DFT results

[r²SCAN] Ag3SbTe4 (C2/m): DOS within ~0.4 eV of EF = 0.417 states/eV per atom
[GGA-PBEsol] Mn6GeSi (P4/mmm), neutral Mn vacancy (next to 4 Ge and 8 Mn), 32-atom cell: DOS within ~0.4 eV of EF = 1.180 states/eV per atom, DOS spin polarization near EF = 40.28 %, total magnetization of the cell = 37.58 μ_B, maximum local spin moment = 1.850 μ_B
[HSE12s] Hf2Ga2Al (Fdd2), neutral Al-on-Hf antisite, 30-atom cell: DOS within ~0.4 eV of EF = 0.375 states/eV per atom
[r²SCAN+SOC] BaPtIrGe2 (I-4m2), neutral Ge vacancy (VGe), periodic cell with 25 atoms: DOS within ~0.4 eV of EF = 0.331 states/eV per atom
[HSE] Ca2RhAl3 (R-3m), neutral Al vacancy, 24-atom cell: DOS within ~0.4 eV of EF = 0.415 states/eV per atom
[LDA] Co2Ni6SiGe3 (Pm): DOS within ~0.4 eV of EF = 0.621 states/eV per atom
[GGA-PBEsol] Sc5Sb4Te (I4/mmm): DOS within ~0.4 eV of EF = 0.310 states/eV per atom
[r²SCAN+D3(BJ)-ATM] Ti5Si4 (P41212), As on the Si site (AsSi) (site 2 of 2), 1 in every 16 substituted: DOS within ~0.4 eV of EF = 0.563 states/eV per atom
[r²SCAN] TiNi3Si4 (Pm), neutral Ti vacancy (VTi), periodic cell with 32 atoms: DOS within ~0.4 eV of EF = 0.488 states/eV per atom
[HSE] LaZn4 (Cmcm): DOS within ~0.4 eV of EF = 0.461 states/eV per atom
[HSE] Au9AgIn2 (P4/mmm), Pd on the Au site (PdAu) (site 2 of 4), 1 in every 18 substituted: DOS within ~0.4 eV of EF = 0.250 states/eV per atom
[HSE] Hf2WSi3C6 (P3m1), Ge substituting for Si (site 2 of 3), 1 in 9: DOS within ~0.4 eV of EF = 0.141 states/eV per atom
[GGA-PBEsol] Cd7SnS2Se6 (Cm) (remark: doubtful: it relaxed to a cell whose proportions differ from the given one's by over 8%): DOS within ~0.4 eV of EF = 0.133 states/eV per atom
[HSE03] ZrNbFe2P2 (Pmn21): DOS within ~0.4 eV of EF = 0.453 states/eV per atom
[r²SCAN] 1T-NbSe2 (P-3m1), Sr substituting for Nb, 1 in 9: DOS within ~0.4 eV of EF = 0.466 states/eV per atom
[LDA] Ca3LaNi8 (R3m): DOS within ~0.4 eV of EF = 0.776 states/eV per atom
[WC] Co2AlSi2 (P-3m1): DOS within ~0.4 eV of EF = 0.346 states/eV per atom
[LDA] Co2HfSi2 (I4/mmm): DOS within ~0.4 eV of EF = 0.572 states/eV per atom
[vdW-DF-cx] PtBiSe (P213), W on the Bi site (WBi), 1 in every 8 substituted: DOS within ~0.4 eV of EF = 0.446 states/eV per atom
[revTPSS] ScNi2Sb (Fm-3m): DOS within ~0.4 eV of EF = 0.466 states/eV per atom
[r²SCAN] Ag4Al2Ga (Pm): DOS within ~0.4 eV of EF = 0.271 states/eV per atom, enthalpy of mixing ΔH_mix from the R3m end members Ag4Al3 and Ag4Ga3 = 2.089 meV atom⁻¹
[optB88-vdW] Ta2MoSe4Te2 (P3m1), Sb on the Te site (SbTe) (site 2 of 2), 1 in every 8 substituted (remark: doubtful: the cells may differ in a second way, such as a distortion that only some of them made, so their differences needn't come from the stated change): DOS within ~0.4 eV of EF = 0.597 states/eV per atom
[MGGAC] Pd2AgSn2 (P-3m1), Sb on the Sn site (SbSn), 1 in every 12 substituted: DOS within ~0.4 eV of EF = 0.298 states/eV per atom
[LDA] ZrNi8Zn3 (P3m1), neutral Ni vacancy (VNi) (site 1 of 4), periodic cell with 36 atoms: DOS within ~0.4 eV of EF = 0.994 states/eV per atom